DFT results

The initial uptake of dichlorobis(cyclopentadienyl)hafnium after the inhibitor aniline (100 Pa; a layer with a one-molecule gap in each cell wherever it stays) on bare Cu(111) surface relative to amorphous SiO2 with 4.1 OH nm⁻² (P_prec = 10 Pa) was studied in transition-state theory on optB88-vdW//r2SCAN+rVV10 (no better than guessing on published processes) (remark: r2SCAN+rVV10 missed its lab check on sticking probabilities; first steps on ideal surfaces, not a film's selectivity; one patch of a glass that a learned potential made; the limits are for a further step that takes 1 s or no time; the reference surface relaxed to a lower form; the slab has a lower form; this approach missed its lab check on selectivity; uptake on Cu(111) is rough; uptake on SiO2 may be too low), where its lower limit of log10 of the uptake rate on Cu(111) over that on SiO2 (150 °C) equals -9.2, its lower limit of log10 of the uptake rate on Cu(111) over that on SiO2 (250 °C) equals -8.5, its lower limit of log10 of the uptake rate on Cu(111) over that on SiO2 (350 °C) equals -7.0, its upper limit of log10 of the uptake rate on Cu(111) over that on SiO2 (150 °C) equals -0.9, its upper limit of log10 of the uptake rate on Cu(111) over that on SiO2 (250 °C) equals -0.4 and its upper limit of log10 of the uptake rate on Cu(111) over that on SiO2 (350 °C) equals 0.0.